Calculated properties

Calculations on neutral Ge on the Sn site in Sn2GeSiO8 (#12) (36 atoms per supercell) with LDA yield a mean outward shift of the defect site's first shell of neighbours of -0.114 Å and a largest shift of a host atom of 0.128 Å.

Calculations on Sn5C4Ge (I-4) with PET-OMat-S+D3(BJ) (machine-learned potential) yield a bulk modulus of 101 GPa.

Calculations on the (001) surface of CoWP (Pnma) (13.4 Å film) with r2SCAN yield a work function of 4.3 eV.

With r2SCAN, we obtain for Zn4SO3 (P-43m) a calculated band gap of 0.9 eV.

Calculations on a Sn-on-Sb substitution (next to 2 Ga and 2 In) in ordered In0.25Ga0.75Sb (#38) (doped with 12.5% tin) with PBE yield a lattice constant a of 4.436 Å, a lattice constant b of 8.953 Å, a lattice constant c of 12.67 Å, a mean distance from the doped site to its 4 nearest neighbours of 2.707 Å and a change in volume per atom of -0.059 %.

With PET-MAD-S 1.6 (machine-learned potential), we obtain for Nb6Si2CN3 (#38) a formation energy of -0.6 eV/atom.

With PBE, we obtain for ordered InP0.5Sb0.5 (#160) a lattice constant a of 4.445 Å, a lattice constant c of 21.89 Å, a density of 5.086 g/cm³, a mean distance to the nearest neighbour of 2.656 Å and a shortest distance between two atoms of 2.578 Å.

With PBE, we obtain for Co10AgPd3 (Pm) a magnetic moment of 1.3 μB/atom.